Computed values

When AgRhTe4 (space group P2/m) is calculated with r²SCAN+rVV10, the V_zz at the Ag nucleus is 9.07 ×10²¹ V/m², the asymmetry parameter of the electric field gradient at Ag is 0.23, the V_zz at the Rh nucleus is 2.24 ×10²¹ V/m² and the asymmetry parameter of the electric field gradient at Rh is 0.21.